{"compound": "BeHgZn₂Te₄", "space_group": "C2, monoclinic", "system": "(001)-plane biaxial strain: +0.8%", "method": "PBE+D3(BJ)", "volume per atom [A^3/atom]": 29}